Computed values

C13H15Cl2NO2 [P-1, No. 2] / r2SCAN+rVV10 / formation energy -0.3 eV/atom
(NH4)2SrFe(CN)6·2H2O [C2/c, No. 15] / r2SCAN+rVV10 / formation energy -0.4 eV/atom
CsSr(CO3)2 [C2/c, No. 15] / r2SCAN / formation energy -2.0 eV/atom
CuMoO4 [P21/c, No. 14] / r2SCAN+U / formation energy -1.6 eV/atom; vs measured: CuMoO4 (P-1): formation enthalpy = -225 kcal/mol (298 K)